- Rb₃TcCl₇ [Cm, no. 8]: r2SCAN+rVV10 shifted to the HSE06 gap long-wavelength limit of the optical refractive index n_∞ 1.78, electronic part of the relative permittivity (ε_el) 3.17, refractive index at 589 nm 1.84, optical birefringence (λ → ∞) 0.020, 589 nm birefringence 0.029, V-number 15
- Sm₃SbO₇ [Cmcm, no. 63]: r2SCAN shifted to the HSE06 gap long-wavelength limit of the optical refractive index n_∞ 1.95, electronic part of the relative permittivity (ε_el) 3.81, refractive index at 589 nm 1.98, optical birefringence (λ → ∞) 0.007, 589 nm birefringence 0.007, V-number 42
- AgCrSe2 [P-3m1]: r2SCAN shifted to the HSE06 gap long-wavelength limit of the optical refractive index n_∞ 3.64, electronic part of the relative permittivity (ε_el) 13.3, refractive index at 589 nm 3.77, optical birefringence (λ → ∞) 0.119, 589 nm birefringence 0.059, threshold energy for direct absorption of 1 per micrometer 1.01 eV
- Ra2HIO6 [Cm]: r2SCAN shifted to the HSE06 gap long-wavelength limit of the optical refractive index n_∞ 1.82, electronic part of the relative permittivity (ε_el) 3.31, refractive index at 589 nm 1.84, optical birefringence (λ → ∞) 0.024, 589 nm birefringence 0.025, V-number 47
- Gd₇Ti₈O₂₆ [P1, no. 1]: r2SCAN+U shifted to the HSE06 gap long-wavelength limit of the optical refractive index n_∞ 2.16, electronic part of the relative permittivity (ε_el) 4.68, refractive index at 589 nm 2.32, optical birefringence (λ → ∞) 0.046, 589 nm birefringence 0.105, threshold energy for direct absorption of 1 per micrometer 2.13 eV
- Cs₄CaPb₃F₁₂ [Im3̄m, no. 229]: r2SCAN shifted to the HSE06 gap + SOC long-wavelength limit of the optical refractive index n_∞ 1.67, electronic part of the relative permittivity (ε_el) 2.78, refractive index at 589 nm 1.70, V-number 25, threshold energy for direct absorption of 1 per micrometer 3.65 eV, calculated E_onset − E_g 0.06 eV
- K₃La₂AcTe₆ [C2/m, no. 12]: r2SCAN+rVV10 shifted to the HSE06 gap long-wavelength limit of the optical refractive index n_∞ 2.41, electronic part of the relative permittivity (ε_el) 5.80, refractive index at 589 nm 2.67, optical birefringence (λ → ∞) 0.143, 589 nm birefringence 0.231, threshold energy for direct absorption of 1 per micrometer 2.81 eV
- LuZn3GaO6 [R3m]: r2SCAN shifted to the HSE06 gap long-wavelength limit of the optical refractive index n_∞ 1.91, electronic part of the relative permittivity (ε_el) 3.64, refractive index at 589 nm 1.95, optical birefringence (λ → ∞) 0.013, 589 nm birefringence 0.015, V-number 25
- La2CoHfO6 [P21/c]: r2SCAN+U shifted to the HSE06 gap long-wavelength limit of the optical refractive index n_∞ 2.07, electronic part of the relative permittivity (ε_el) 4.30, refractive index at 589 nm 2.11, optical birefringence (λ → ∞) 0.030, 589 nm birefringence 0.031, V-number 39
- La2MnO5 [P21/c]: r2SCAN+U shifted to the HSE06 gap long-wavelength limit of the optical refractive index n_∞ 2.33, electronic part of the relative permittivity (ε_el) 5.44, refractive index at 589 nm 2.45, optical birefringence (λ → ∞) 0.047, 589 nm birefringence 0.072, V-number 13
- Rb₂B₂S₅ [Pnma, no. 62]: r2SCAN+rVV10 shifted to the HSE06 gap long-wavelength limit of the optical refractive index n_∞ 1.91, electronic part of the relative permittivity (ε_el) 3.64, refractive index at 589 nm 1.97, optical birefringence (λ → ∞) 0.400, 589 nm birefringence 0.461, V-number 19
- Cs2NbIBr5 [I4mm]: r2SCAN+rVV10 shifted to the HSE06 gap long-wavelength limit of the optical refractive index n_∞ 2.05, electronic part of the relative permittivity (ε_el) 4.21, refractive index at 589 nm 1.96, optical birefringence (λ → ∞) 0.062, 589 nm birefringence 0.091, threshold energy for direct absorption of 1 per micrometer 1.57 eV
- C₉H₁₈Cu₂N₇ [P1̄, no. 2]: r2SCAN+rVV10 shifted to the HSE06 gap long-wavelength limit of the optical refractive index n_∞ 1.65, electronic part of the relative permittivity (ε_el) 2.73, refractive index at 589 nm 1.68, optical birefringence (λ → ∞) 0.086, 589 nm birefringence 0.090, V-number 38
- C₁₂H₈AgF₃N₂O₄S [P1̄, no. 2]: r2SCAN+rVV10 shifted to the HSE06 gap long-wavelength limit of the optical refractive index n_∞ 1.72, electronic part of the relative permittivity (ε_el) 2.98, refractive index at 589 nm 1.77, optical birefringence (λ → ∞) 0.228, 589 nm birefringence 0.259, V-number 23
- Fr₂CaSnCl₆ [Fm3̄m, no. 225]: r2SCAN+rVV10 shifted to the HSE06 gap long-wavelength limit of the optical refractive index n_∞ 1.81, electronic part of the relative permittivity (ε_el) 3.28, refractive index at 589 nm 1.86, V-number 25, threshold energy for direct absorption of 1 per micrometer 4.48 eV, calculated E_onset − E_g 0.00 eV
- Rb₄GeO₄ [P2₁/c, no. 14]: r2SCAN shifted to the HSE06 gap long-wavelength limit of the optical refractive index n_∞ 1.65, electronic part of the relative permittivity (ε_el) 2.74, refractive index at 589 nm 1.68, optical birefringence (λ → ∞) 0.008, 589 nm birefringence 0.009, V-number 40